Simulation summary

Compound & Space group & System & Method & Remark & Result & measured \\
\hline
Cd1 Pb1 Se4 Sn2 & Pmmm, no. 47 & - & PET-OMat-S (machine-learned potential) & - & volume per atom 27 Å3/atom & - \\
Be3 Hg1 Se4 & P$\bar{4}$3m, no. 215 & - & r2SCAN & - & CBM effective mass 0.16 m_e & - \\
Ir3 Mo1 (0001) & P6$_{3}$/mmc, no. 194 & 8.7 Å thick film & optB88-vdW & - & electron work function 5.1 eV & - \\
C3 Mo6 N5 Nb2 & P3m1, no. 156 & tungsten substitutional on molybdenum (site 2 of 6), with 5.56% tungsten & vdW-DF3-opt1 & - & DOS near E$_{F}$ (about ±0.4 eV) 0.344 states/eV per atom & - \\
Ir3Pt & R-3m & (11-20) surface, 6.8 Å film & PBEsol & - & DOS near E$_{F}$ (about ±0.2 eV) 1.405 states/eV per atom & - \\
MgMoPt6 & P4/mmm & - & PBEsol & - & DOS near E$_{F}$ (about ±0.4 eV) 0.679 states/eV per atom & - \\
ordered Sr$_{0.75}$Ca$_{0.25}$Al$_{2}$ & Cm, no. 8 & neutral missing aluminum atom (site 1 of 4), relative to the pure elements, supercell of 36 atoms & HSE06 & doubtful: it includes the strain energy of another functional's geometry & formation enthalpy 1.3 eV & - \\
Hg2 Te3 Zn1 & I$\bar{4}$m2, no. 119 & - & PET-MAD-S 1.6 (machine-learned potential) & - & elastic tensor component C$_{44}$ 22.53 GPa; ν (Hill average) 0.335; longitudinal wave speed c$_{L}$ in a polycrystal 2.968 km/s; transverse elastic wave velocity in the polycrystal 1.478 km/s; Debye temperature Θ$_{D}$ from the average sound velocity 153.9 K & - \\
Cd1 Hg4 S6 Zn1 (010) & Cm, no. 8 & 12.2 Å thick film & HISS & - & calculated VBM–CBM gap 2.0 eV & - \\
Be1 Cd1 S1 Se1 & P3m1, no. 156 & neutral missing cadmium atom, relative to the pure elements, supercell of 36 atoms & HSE06 & doubtful: it includes the strain energy of another functional's geometry & formation enthalpy 2.4 eV & - \\
Ba1 In1 Rh2 & - & (10$\bar{1}$0)-oriented film, thickness t ≈ 12 Å (ordered-cell indices), Co substitution at the outermost Rh sites & HSE06 & - & DOS near E$_{F}$ (about ±0.2 eV) 0.439 states/eV per atom; electron spin polarization in an energy window around E$_{F}$ -6.35 %; maximum site-projected spin moment 2.006 μB & - \\
Bi5 S3 Sb1 Te6 & - & 2D sheet & PBEsol+D3(BJ) & doubtful & ionization potential (IP) 5.0 eV & - \\
Co1 Te2 & C2/m, no. 12 & - & r2SCAN & - & unit cell dimension a 19.35 Å; b-axis length 3.843 Å; c lattice constant 5.311 Å; ρ 7.927 g/cc; average nearest-neighbor distance ⟨d$_{NN}$⟩ 2.536 Å; ∠(a, c) of the conventional cell 90.17 ° & Co1 Te2 (marcasite, Pnnm): density 8 g/cm³ (from X-ray cell) \\
Al1 N6 Sc4 Y1 (100) & C2/m, no. 12 & 4.7 Å thick film & HSE06 & doubtful: it includes the strain energy of another functional's geometry & surface energy γ 3.3 J m-2 & - \\
CaAlF6 & Fm-3m & (001) surface, 8.1 Å film & WC & - & DOS near E$_{F}$ (about ±0.2 eV) 1.693 states/eV per atom & - \\
Ru2IrNiAl4 & Pmm2 & - & PBEsol & - & volume per atom 13 Å3/atom & - \\